DFT results

compound	symmetry	observed	method	result
ordered AgIn$_{0.5}$Al$_{0.5}$Se$_2$	I$\bar{4}$	-	r2SCAN+rVV10	density 5.39 g/cm³; energy above competing phases 1 meV/atom; cohesive energy 3.54 eV/atom
Pr$_4$AgTe$_3$	Cmmm	-	r2SCAN+rVV10	density 6.87 g/cm³; energy above competing phases 24 meV/atom; states at Fermi level 0.79 per eV per atom
BiInS	C2/m	-	rev-vdW-DF2	density 6.62 g/cm³; energy above competing phases 49 meV/atom
Ag2GeSeS2	Cmc21	-	r2SCAN	density 5.07 g/cm³; energy above competing phases 9 meV/atom; cohesive energy 3.29 eV/atom
La$_5$SiTe$_4$	I4/m	-	r2SCAN+rVV10	density 6.17 g/cm³; energy above competing phases 9 meV/atom; cohesive energy 5.29 eV/atom; states at Fermi level 0.54 per eV per atom
TiMoTc$_2$	Fm$\bar{3}$m	-	r2SCAN	density 9.50 g/cm³; energy above competing phases -51 meV/atom; cohesive energy 6.10 eV/atom; states at Fermi level 0.32 per eV per atom
BiSbTe$_2$	P3m1	-	rev-vdW-DF2	density 7.09 g/cm³; energy above competing phases 42 meV/atom; states at Fermi level 0.02 per eV per atom
Bi3W2SbO12	P1	-	r2SCAN	density 8.69 g/cm³; energy above competing phases 8 meV/atom; cohesive energy 5.13 eV/atom
PdTeI$_2$	P$\bar{1}$	-	r2SCAN+rVV10	density 6.47 g/cm³; energy above competing phases 6 meV/atom; cohesive energy 2.74 eV/atom
HfNbInC	P-6m2	-	r2SCAN	density 9.99 g/cm³; energy above competing phases 7 meV/atom; states at Fermi level 0.33 per eV per atom
double perovskite Ca2CoReO6	-	-	r2SCAN+U	density 6.06 g/cm³; energy above competing phases -12 meV/atom
Ag2O3	Fdd2	density 7.084 g/cm³	r2SCAN	density 7.00 g/cm³; energy above competing phases 86 meV/atom; cohesive energy 2.90 eV/atom